orthorhombic BS<sub>3</sub>Sm (#33); r2SCAN; u<sub>rms</sub>(Sm) along a at 298 K 0.099 Å; rms displacement of Sm along the b axis at 298 K 0.123 Å; rms vibrational amplitude of samarium in the c direction at 298 K 0.086 Å; u<sub>rms</sub>(B) along a at 298 K 0.104 Å; rms displacement of B along the b axis at 298 K 0.102 Å; rms vibrational amplitude of boron in the c direction at 298 K 0.096 Å